## Si(100)-(2×1), with one H on each dimer atom, then modified (H replaced by F: 3.4 per nm²), recoil ejection of SiF from the surface, kick along the outward normal to the group SiF as a whole, which has 3 Si-Si bonds to the surface and whose Si lies 1.51 Å below the highest atom, 1.18 nm² cell at 0 K
r²SCAN results
remark: Bader's method divides the host's own bonds unreliably
Bader charge of the kicked Si (before the kick): 0.78 e
mean Bader charge of the Si bonded to it (before the kick): 0.20 e